At the DFT (PBE) level, Ta6CAsN4 [Pm, monoclinic] ([100] axis strained uniaxially by +2%) shows a N(E) within ~0.4 eV of EF of 0.210 states/eV per atom, a total energy per atom referenced to zero strain of 3.896 meV atom⁻¹ and a stress along the uniaxial loading direction (positive for tension) of 4.828 GPa.
According to DFT (r2SCAN), Ge3SiO8 [C2, monoclinic] (ε_biax = +2% in the (001) plane) has a distance from Si to its farthest first-shell neighbor of 1.622 Å and a (001) out-of-plane strain of -0.536 %.
At the MACE-MPA-0 (machine-learned potential) level, H2CdTiO4 [Pm] shows a volume per atom of 10.0 Å³ per atom.
At the AM05 level, ZrMoWTiO8 [Pm, monoclinic] shows a volume per atom of 11.5 Å³ per atom.